DFT results

At the DFT (PBEsol) level, Zn substituting for Ag in SrAgCuSi2 [I-4m2] (1 in 5) shows a substitution energy E_sub of -0.19 eV. According to HSE06 hybrid DFT, a (101) slab of Ba3Y2O6 [I4/mmm, tetragonal] (8.5 Å thick film) has an ionisation energy of 4.85 eV. According to rVV10, Sc6RuTe2 [P31m, trigonal] has a near-Fermi-level density of states (DOS, window half-width ≈ 0.4 eV) of 0.989 states/eV per atom. According to r2SCAN+rVV10, Hf2Pd3In [P-3m1] has a formation energy per atom of -0.71 eV per atom. According to rev-vdW-DF2, HfTi3Al2C2 [P3m1, trigonal] has a near-Fermi-level density of states (DOS, window half-width ≈ 0.4 eV) of 0.389 states/eV per atom. At the r2SCAN+SOC level, a neutral interstitial C atom in Nb5Ga2Sb [I4/mcm, tetragonal] (supercell size: 32 atoms, reference: pure elements) (remark: doubtful: it includes the strain energy of another functional's geometry) shows an E_f of 0.32 eV. According to optB86b-vdW, a (10-10) slab of LaPtPdIn [P63mc, hexagonal] (4.0 Å thick film) (remark: doubtful: it includes the strain energy of another functional's geometry) has a surface energy of 1.51 J m-2. According to HSE06 hybrid DFT, the neutral Sb vacancy (site 7 of 7) in InGa5AlSb7 [Cm, monoclinic] (supercell size: 28 atoms, reference: pure elements) (remark: doubtful: it includes the strain energy of another functional's geometry) has an E_f of 3.35 eV. At the DFT (PBEsol) level, a (100) slab of Fr2WOCl5 [I4mm, tetragonal] (10.7 Å thick film) shows a near-Fermi-level density of states (DOS, window half-width ≈ 0.2 eV) of 0.519 states/eV per atom. At the DFT (PBEsol) level, W on the Al site in rhombohedral lanthanum aluminate [R-3c, rhombohedral] (1 out of 8) (remark: doubtful: differences from other cells or methods may come from unequal k-meshes, smearings or other settings) shows a highest spin magnetic moment among all atomic sites of 1.277 Bohr magnetons. At the HSE06 hybrid DFT level, a (010) slab of Au5Zn2Al2 [C2/m, monoclinic] (6.5 Å thick film) (remark: doubtful: it includes the strain energy of another functional's geometry) shows a surface energy of 0.81 J m-2. At the HISS level, InAlPSb [P3m1] shows a theoretical lowest direct band-gap energy E_dir of 0.767 eV.